Computed values

the Hg2ZnS2Se (11-20) surface in P3m1 (6.2-Å-thick slab) was studied in PBE, where its γ_surf equals 0.17 J/m^2.
Within SevenNet-0 (machine-learned potential), the InBi (110) surface in F-43m (12.1-Å-thick slab) is found to have a γ_surf of 0.30 J/m^2.
the ordered Sn0.5Ge0.5O2 (001) surface in I41/a (10.7-Å-thick slab) was studied in r2SCAN, where its γ_surf equals 0.66 J/m^2.
the SrPtAs (11-20) surface in P63/mmc (8.4-Å-thick slab) was studied in LDA, where its γ_surf equals 1.14 J/m^2.
the ordered Hf0.5Ti0.5Si (010) surface in Pmc21 (5.1-Å-thick slab) was studied in PBEsol, where its γ_surf equals 2.59 J/m^2.
Within PBE, the (010) surface of Mo2C in Pbcn (9.1 Å film) is found to have a γ_surf of 2.99 J/m^2.
Within EAM (force field), the CoFe (010) surface in Cmme (8.1-Å-thick slab) is found to have a γ_surf of 1.75 J/m^2.
Within PBEsol, the HfNb2CN2 (010) surface in Imm2 (6.6-Å-thick slab) is found to have a γ_surf of 1.73 J/m^2.